DFT results

Calculations on GeTiO$_4$ (space group #65) with PBEsol (remark: without LO-TO splitting) yield a highest optical phonon frequency at Γ of 799 cm^-1.
Calculations on LiIn (space group #227) with PBEsol (remark: without LO-TO splitting) yield a highest optical phonon frequency at Γ of 282 cm^-1.